First-principles data

Formula, Space group, System, Theory, Remark, Result
Cd₅Hg₂Te₇, "Cm, no. 8", "point defect V_Hg (q = 0) (site 1 of 2), supercell of 42 atoms", DFT-HSE06, doubtful, calculated widest gap near the Fermi level 0.672 eV
MgHfNi4, F-43m, "neutral H interstitial, 24-atom cell", HISS, -, density of states within about 0.4 eV of the Fermi level 0.422 states/eV per atom
ordered AlP₀.₄Sb₀.₆, "I4̄m2, no. 119", "point defect V_Al (q = 0) (site 2 of 3), 50 atoms per supercell, pure elements as reference", DFT-r2SCAN, -, formation energy 2.51 eV
Ta₃W₂Mo, "P3m1, no. 156", -, optPBE-vdW, -, density of states within about 0.2 eV of the Fermi level 0.807 states/eV per atom
Co₃Zn₂Ge₂, "R3̄m, no. 166", -, MS-PBEl, -, density of states within about 0.4 eV of the Fermi level 0.616 states/eV per atom
HfAlC₂, "P4/mmm, no. 123", -, DFT-PBEsol, -, density of states within about 0.4 eV of the Fermi level 0.523 states/eV per atom
Fr₂ScInCl₆, "Fm3̄m, no. 225", -, DFT-r2SCAN, -, hole mass (harmonic mean over directions) 0.663 m_e
(010)-oriented Ba₂SrPd surface, "Immm, no. 71", film thickness 9.1 Å, DFT-HSE06, -, calculated band gap 0.00 eV
(110)-oriented TiVO₄ surface, "Pmma, no. 51", film thickness 5.3 Å, DFT-HSE06, doubtful, electron affinity 4.57 eV
(112̄0)-oriented Hf₄InC₂Sb surface, "P6̄m2, no. 187", film thickness 8.3 Å, r²SCAN+SOC, doubtful, density of states within about 0.2 eV of the Fermi level 0.477 states/eV per atom
Sc₂Zr₃Zn₂, "R3m, no. 160", -, DFT-PBEsol, -, bulk modulus 88 GPa
Ac2SnAt2, -, sheet, DFT-r2SCAN, -, calculated widest gap near the Fermi level 0.685 eV; calculated gap between filled and empty levels 0.685 eV
Ag2TeS, Pc, "neutral S vacancy, 32-atom cell, from the pure elements", DFT-r2SCAN, -, formation energy 0.70 eV
Zr₄V₈W₄CN₇, "Fmm2, no. 42", -, MACE-MPA-0 (machine-learned potential), -, volume 12.1 Å³/atom
Ta₂CrRu, "Fm3̄m, no. 225", "point defect V_Cr (q = 0), supercell of 32 atoms", MS-PBEl, -, density of states within about 0.4 eV of the Fermi level 0.377 states/eV per atom
Zr2Cu2Zn, P4/mbm, "Li substituting for Zn, 1 in 6", vdW-DF3-opt2, -, density of states within about 0.4 eV of the Fermi level 0.958 states/eV per atom